Simulation summary

| crystal | space group | system | theory | remark | highest zone-center phonon frequency [cm-1] |
|---|---|---|---|---|---|
| ScInAl<sub>2</sub>O<sub>6</sub> | P-3m1 | at a pressure of 9 GPa | PBEsol | without LO-TO splitting | 823 |